* HfTi2Au (P4/mmm): r²SCAN volume 18.3 Å³ per atom